First-principles data

HfVO4 (R-3m) by MACE-MPA-0 (machine-learned potential) (remark: without LO-TO splitting) → highest Γ-point phonon frequency 559 cm⁻¹
ordered In0.25Al0.75P0.5Sb0.5 (Pm) by MACE-MPA-0 (machine-learned potential) (remark: without LO-TO splitting) → highest Γ-point phonon frequency 384 cm⁻¹